4H-silicon carbide, O in an interstitial position neighboring substitutional Mg on the Si site, 4H polytype, charge -1, spin 1/2, on the quasi-cubic site of Si, about Cs symmetry, nucleus: Si with 1 O at 1.63 Å and 3 C at 1.84 to 1.85 Å, 2.63 Å from the atom with the most spin; PBEsol on HSE06 geometries (remark: the isotropic part lacks core polarization); isotropic ²⁹Si hyperfine coupling a: -61.0 MHz; axial ²⁹Si hyperfine coupling b (A∥ = a + 2b): -3.98 MHz